{"compound": "Rb2Cu2TiS4", "space_group": "No. 132", "system": "In at the Ti position (In_Ti), on 1 of 4 sublattice sites", "method": "r2SCAN", "maximum spin magnetic moment on a single atom [μ_B]": 0.109}
{"compound": "YAu6Al", "space_group": "C2/m", "method": "GAM", "average DOS within approximately ±0.4 eV of the Fermi level [states/eV per atom]": 0.298}